Calculated properties

With r2SCAN+rVV10, we obtain for a Sn atom (bonded to 4 N, and to Si and Ni of the surface) of intact adsorbed Sn(NMe2)4 on bare Pnma-NiSi(010) (shortest cell edge along b) (at a coverage of 0.44/nm²) (remark: the thin slab distorts; the surface is metastable, as it has a lower form; at best metastable, as a reacted form is lower) a shortest Sn–N bond length of 2.06 Å, a longest Sn–N bond length of 2.37 Å, a Sn–Si bond length to the surface of 2.70 Å, a Sn–Ni bond length to the surface of 2.90 Å and a perpendicular height above the outermost heavy atom of the adsorbate-free substrate of 2.5 Å.